Computed values

1. Si dangling bond back-bonded to three O atoms near the interface of SiO₂ on the polar (0001) and (000-1) faces of 4H-SiC, 4.6 Å inside the amorphous SiO₂ layer from interface 1, which it forms with the Si face ((0001)) of 4H-SiC: HSE06 hybrid DFT (remark: one site in one model; this method missed its lab check) (0/-1) charge transition level above the VBM of amorphous SiO₂ 5.46 eV, separation between the amorphous SiO₂ conduction-band edge and the 0/-1 trap level, E_C − E_t 2.01 eV